r²SCAN gives Si at the Σ17 (530)[001] symmetric tilt boundary in bcc Mo (substituting for Mo 0.5 Å from the boundary plane, one solute atom per 0.87 nm²) (remark: this method missed its lab check) a segregation energy from a substitutional site in bulk Mo (negative if bound) of -0.64 eV.